First-principles data

formula & symmetry & system & theory & remark & result \\
\hline
Cs2TiWCl6 & P-3m1 & - & PET-MAD-S 1.6 (machine-learned potential) & - & volume 26.6 Å³ per atom \\
Al$_{8}$BC$_{5}$ & R$\bar{3}$m & [0001] axis strained by +1.6%, remaining dimensions unchanged & DFT-PBEsol & doubtful & density of states within about 0.4 eV of the Fermi level 0.152 states/eV per atom \\
Zn$_{5}$Hg$_{2}$S$_{6}$Te & R3m & - & DFT-HSE06 & - & calculated band gap 0.35 eV \\
In$_{4}$SbAs$_{3}$ & P$\bar{4}$3m & [110]–[001] shear strain: +2.25% & DFT-PBE & - & energy relative to the unstrained cell 1.304 meV/atom; shear stress 0.633 GPa \\
Sn$_{4}$S$_{3}$SeTe$_{4}$ & P3m1 & - & PBE+D3(BJ) & doubtful: the average over energy may be far from the value at the Fermi level itself, and can even change the other way & density of states within about 0.4 eV of the Fermi level 0.394 states/eV per atom \\
VHfSi & F$\bar{4}$3m & - & DFT-PBE & - & net magnetic moment 1.27 μB per atom \\
Ga$_{2}$B$_{4}$N$_{3}$P$_{3}$ & P3m1 & - & rev-vdW-DF2 & - & density of states within about 0.4 eV of the Fermi level 0.179 states/eV per atom \\
TiSi & Cmmm & - & LDA (VWN) & - & density of states within about 0.2 eV of the Fermi level 0.566 states/eV per atom \\
SrSnO3 & Imma & -1.5% biaxial strain in the (001) plane & DFT-PBEsol & without LO-TO splitting & highest zone-center phonon frequency 749 cm⁻¹ \\
YNaAsBr & R3m & (0001) biaxial strain, ε = +1% & DFT (LDA) & - & lattice constant a 4.164 Å; lattice constant c 20.44 Å; density 4.328 g/cm³; mean distance to the nearest neighbour 2.851 Å; shortest distance from Y to its first shell of neighbours 2.732 Å; longest distance from Y to its first shell of neighbours 3.055 Å \\
Bi$_{4}$AsO$_{4}$I & C2/m & - & r²SCAN+D3(BJ) & - & hole mass (harmonic mean over directions) 0.217 m_e \\
Co$_{2}$Ir & P3m1 & - & MACE-MPA-0 (machine-learned potential) & - & volume 12.4 Å³ per atom \\
MgZn2O3 & Cm & -1.6% biaxial strain in the (001) plane & DFT (LDA) & - & lattice constant a 16.41 Å; lattice constant b 3.170 Å; lattice constant c 5.203 Å; density 4.981 g/cm³; mean distance to the nearest neighbour 1.938 Å; shortest distance from O to its first shell of neighbours 1.926 Å \\
HfSi$_{4}$C$_{5}$ & R3m & - & LAK & doubtful: it includes the strain energy of another functional's geometry & formation energy -0.18 eV per atom \\
Bi$_{2}$CuAgNi$_{4}$ & Pm & - & DFT-PBE & - & formation energy 0.24 eV per atom \\
Si$_{4}$GeSn$_{3}$ & Cm & -2% [100] uniaxial strain & DFT-PBEsol & - & volume 25.1 Å³ per atom \\